First-principles data

K3(N3)S [Pnma]; r2SCAN+rVV10; magnetic moment 0.00 μB/atom